First-principles data

r2SCAN+rVV10 predicts that a free-standing (011) slab of polar orthorhombic (Pca21) ZrO2 with 6 cation layers (P ∥ c, OH⁻(ads) on the P+ face and H⁺(ads) on the P− face, 1 of each per 38 Å² cell) (remark: not checked against measurements) has a longitudinal surface stress along the 5.27 Å edge of the surface cell (negative if compressive) of -0.05 N/m, a surface stress f⊥ (perpendicular to the 5.27 Å cell edge, positive for tension) of 3.61 N/m and a shear surface stress abs(f12) (axis 1 along the 5.27 Å lattice vector) of 0.14 N/m.